Q: What does r2SCAN ΔSCF on r2SCAN+rVV10 geometries give for a surface As atom (bonded to 3 Ga, and to Mo of the adsorbate; 0.2 Å below the adsorbate-free surface's top heavy atom) beside intact adsorbed MoF6 on bare GaAs(110) surface (coverage 0.74 per nm²) (remark: its lab check passed, but had no case like this; its calibration, in a metal, may not carry over)?
A: The core-level As 3d5/2 binding energy (from the vacuum level of the adsorbate-free surface, calibrated to one measured line) is 45.93 eV.

Task: estimate the PBEsol ΔSCF on r2SCAN+rVV10 geometries result for a surface As atom (bonded to 2 Ga and In, and to C of the adsorbate; 0.4 Å below the adsorbate-free surface's top heavy atom) beside intact adsorbed hexafluoroacetylacetone (enol) on bare In$_{0.5}$Ga$_{0.5}$As(110) surface (coverage 0.69 per nm²) (remark: its lab check passed, but had no case like this; the alloy is an ordered stand-in; its calibration, in a metal, may not carry over).
Answer: core-level As 3d5/2 binding energy (from the vacuum level of the adsorbate-free surface, calibrated to one measured line) 46.20 eV

Task: estimate the PBEsol ΔSCF on r2SCAN+rVV10 geometries result for an As atom (in AsH2; bonded to 2 H, and to Si of the surface) of reacted AsH3 (split into AsH2 (on Si) and H (on Si)) on (100)-oriented Si$_{0.5}$Ge$_{0.5}$ with a bare surface (tilted dimers, p(2×2) superstructure) (coverage 0.82 per nm²) (remark: its lab check passed, but had no case like this; one random arrangement of the alloy; its calibration, in a metal, may not carry over; other products may be lower).
Answer: core-level As 3d5/2 binding energy (from the vacuum level of the adsorbate-free surface, calibrated to one measured line) 46.20 eV